DFT results

CCSD(T) with measured sublimation enthalpies predicts that the reaction Ru(dmpd)2(g) + 3 CH3CH(CH3)OH(g) → Ru(s) + 3 CH3C(CH3)O(g) + 7 C2H4(g) (dmpd: 2,4-dimethylpentadienyl) has a reaction enthalpy at 298 K of 4.15 eV.
HSE06 on r²SCAN geometries gives a Ga atom (neighbours O at 1.85, 1.88 and 1.90 Å; nearest metal Ga at 2.97 Å; 1.68 Å from the defect) with the most spin in its sphere at an O vacancy (charge +1; the missing O was bonded to 3 Ga; nearest metals Ga at 1.7 Å, Ga at 1.8 Å, Ga at 2.3 Å, Ga at 3.4 Å and Ga at 3.4 Å) in amorphous Ga-Zn oxide (Ga:Zn = 5:1) (remark: not checked against measurements; a learned potential made the glass; this method's Ga and In couplings were 30 to 70% too small in two measured radicals; the isotropic part lacks core polarization; this form is never the stable one in HSE06) an isotropic ⁶⁹Ga hyperfine coupling of 2104 MHz, a principal ⁶⁹Ga hyperfine value (smallest in size) of 2032 MHz, a principal ⁶⁹Ga hyperfine value (middle in size) of 2034 MHz and a principal ⁶⁹Ga hyperfine value (largest in size) of 2246 MHz.
PBEsol on r²SCAN geometries gives vacancy-mediated W diffusion in Mo2N (space group I4_1/amd) (substitutional on the Mo site, paired with V_Mo) (remark: not checked against measurements; the host's order may not be its lowest; the perfect host can distort, which makes this less sure; a lower path may be missing; activation energies built on it missed their lab check) a migration barrier (along [100]) of 2.67 eV and a top of the highest hop in which the guest moves (above the lowest guest-vacancy pair) of 2.19 eV.
harmonic transition-state theory on r²SCAN+rVV10//rev-vdW-DF2 gives the dissociation of adsorbed PO into adsorbed O and adsorbed P on the Si-terminated (111) surface of C54 TiSi2 (remark: the same calculation in rev-vdW-DF2 missed its lab check on barriers) a log10 of the forward rate constant in s⁻¹ (200 °C) of 10.9, a log10 of the forward rate constant in s⁻¹ (300 °C) of 11.3, a log10 of the forward rate constant in s⁻¹ (400 °C) of 11.5 and a log10 of the backward rate constant in s⁻¹ (300 °C, per site at unit coverages) of 1.9.
HSE06-D3//r²SCAN+rVV10 gives the O2 adsorption complex on an amorphous SiO2 surface carrying Si-CH3 groups (4.1 groups/nm²) (coverage 0.69 × 10¹⁴ cm⁻², molecular state) (remark: not checked against measurements; one small patch, and a learned potential made the glass; at best metastable, as a reacted form is lower in r2SCAN+rVV10) an adsorption energy (negative if bound) of -0.10 eV.
r²SCAN+rVV10 predicts that the (100) 180° domain wall in orthorhombic Pca21 HfO2 (tetragonal pattern, in-register polar layers, +1% biaxial strain perpendicular to the polar axis) has a mean bond length of Hf (inside a domain) of 2.153 Å, a mean bond length of Hf (at the wall) of 2.149 Å and a mean bond length of Hf (at the moving wall's transition state) of 2.161 Å.
DFT (r2SCAN) predicts that Sn on Ge's site next to interstitial H in zinc-blende SiGe (space group F-43m) (an ordered alloy, charge -1, C3v symmetry, local vibrational mode: the 3rd highest of 4, mostly of atoms other than the defect's H, degenerate) (remark: the cell may be too small) has an isotope shift of the harmonic wavenumber (³⁰Si in place of ²⁸Si at a Si 1.61 Å from the defect's H) of -7.3 cm-1.
B3LYP-D4/C-PCM with no outer waters predicts that aqueous [Cu(SO4)2(H2O)4]²⁻ (octahedral, doublet, ligand bound by 2 sulfuryl O; ligand, in any protonation state: sulfate) has a O-H bond length of the most positive H of 0.970 Å, a zero-point energy of 351.3 kJ/mol and a coordination number of Cu of 6.
RPBE on rescaled rev-vdW-DF2 geometries predicts that F-doped Cu(100) (one substitutional F in the topmost layer) (F moves off-site on relaxation) (remark: the same calculation in rev-vdW-DF2 missed its lab check on pure metals) has a substitution energy (F taken from gaseous HF minus ½ H2, Cu returned to solid Cu) of 0.11 eV and a segregation energy (from the like site 5.4 Å deep, negative if this site is favored) of -1.99 eV.
DFT (r2SCAN) predicts that an In atom (bonded to 5 O; 2.86 Å from the defect) at an O vacancy holding two H (charge +2; as one H on metal and a hydroxyl; the missing O was bonded to 2 Ga and 1 Zn; nearest metals Ga at 1.8 Å, Zn at 1.9 Å, Ga at 2.4 Å, In at 2.8 Å and Zn at 3.6 Å) in a-InGaZnO4 model prepared by cooling at 270 K/ps (remark: such values missed their lab check, which had only other elements; a learned potential made the glass; includes a lasting rearrangement of the glass) has a quadrupole coupling C_Q of ¹¹⁵In of 219 MHz and a field-gradient asymmetry η of 0.71.
RPBE-D3//r²SCAN+rVV10 predicts that WF6/InP(110), clean surface (coverage 0.68 × 10¹⁴ cm⁻², molecular state) (remark: the same calculation in r2SCAN+rVV10 missed its lab check) has an adsorption energy (negative if bound) of -0.44 eV.
DFT (r2SCAN) predicts that fcc Ir(111) with a H coverage of 7.8 atoms/nm², randomly deposited and annealed (ensemble average over 2 supercells, each 102 Å² in surface area) has a mean Ir-H bond length between added atoms and the substrate of 1.77 Å.
r²SCAN with spin–orbit coupling predicts that Ca4In2N (space group I4_1/amd) (geometry optimized at the r²SCAN level) has a mean Fermi velocity of 4.94 ×10⁵ m/s.
ωB97M-V/SMD//B3LYP-D4 gives the reaction of Si(OH)3(OSi(OH)3) with H2O2 in water to yield Si(OH)3(OOH) and Si(OH)4 (1 molar in pure water, molecules treated as undissociated, explicit solvent omitted) (remark: checked against only a few measurements) a Gibbs energy of reaction at 25 °C of 23.8 kJ/mol and an electronic energy of reaction of 33.2 kJ/mol.
r²SCAN+rVV10//rev-vdW-DF2 gives O2Ru (space group P4_2/mnm) (remark: open d shells are described poorly without a U; only collinear orders in a small cell were searched) a net magnetic moment per formula unit of 0.00 μB and a largest atomic moment of 0.99 μB.
r²SCAN + a Boltzmann size-effect model gives L12 Al3Lu (space group Pm-3m) (J ∥ [001] on (110), single crystal, Fuchs-Sondheimer-type diffuse surfaces with p = 0) (remark: not checked against measurements; its bulk resistivity comes from a calculation that missed its lab check) a thin-film resistivity at 295 K (5 nm thick) of 22.5 μΩ cm, a thin-film resistivity at 295 K (10 nm thick) of 14.9 μΩ cm and a thin-film resistivity at 295 K (20 nm thick) of 10.8 μΩ cm.